{"compound": "tetragonal Al8Ru2Ni3Rh3", "space_group": "No. 123", "system": "P4/mmm order with 83% unlike pairs", "method": "HSE03+SOC", "remark": "doubtful: it includes the strain energy of another functional's geometry", "energy relative to the P4/mmm ordering with 50% unlike pairs [meV/atom]": 22.63}